First-principles data

- Al$_2$SiO$_5$ [#11]: DFT (r2SCAN) density 3.07 g/cm³, energy above competing phases 12 meV/atom, cohesive energy 6.45 eV/atom [measured: Al2SiO5 (andalusite, Pnnm): density = 3.2 g/cm³ (293 K)]
- K$_2$Mn$_3$S$_4$ [#49]: r²SCAN+rVV10 density 2.90 g/cm³, energy above competing phases 178 meV/atom, cohesive energy 3.85 eV/atom, states at Fermi level 0.44 per eV per atom [measured: K2Mn3S4 (orthorhombic): density = 2.85 g/cm³ (single crystal, pycnometry)]
- YInBr$_4$ [#88]: optB86b-vdW density 4.22 g/cm³, energy above competing phases 116 meV/atom
- NiAs-type IrSn: DFT (r2SCAN) density 13.30 g/cm³, energy above competing phases -20 meV/atom, cohesive energy 5.45 eV/atom, states at Fermi level 0.37 per eV per atom